Computed values

At the r2SCAN level, Rb5Na7Lu4F24 [P2] shows a static dielectric constant of 8.
At the r2SCAN level, Ba2YPaO6 [R-3] shows a computed least direct gap of 3.89 eV.
At the r2SCAN level, FeNiPtGe [#47] shows a density of 12.18 g/cm³, a cohesive energy of 4.92 eV/atom and a states at Fermi level of 0.379 per eV per atom.
According to r2SCAN, MgB2C2 [#140] has a formation energy of -0.1 eV/atom.
At the HSE06 level, SrYInTe3 [#12] shows a volume of 35 Å³/atom.
At the r2SCAN level, BaCdOS [#62] shows a volume of 24 Å³/atom.
At the r2SCAN level, SrSn5 [#191] shows a formation energy of -0.2 eV/atom.
At the r2SCAN level, Ca2Ac3Ni2N3 [#65] shows a volume of 21 Å³/atom.
At the r2SCAN with independent particles and HSE06's gap, where absorption reaches 1 per μm level, Sn2BrF3 [#198] (remark: by direct transitions alone, 0.03 eV above the indirect gap) shows a photon energy at which absorption reaches 1 per μm of 4.11 eV.
According to r2SCAN+rVV10, CsScGeCl6 [#216] has a formation energy of -1.9 eV/atom.
According to r2SCAN, CuZn2GaS4 [I-42m] has a net magnetic moment of 0.0 μB/atom.
At the r2SCAN level, Li2SrV2O7 [#139] shows a holes' distance to the next band at their edge of 0.02 eV, an electrons' least distance to the next band, among the states near their edge of 0.01 eV and a holes' least distance to the next band, among the states near their edge of 0.00 eV.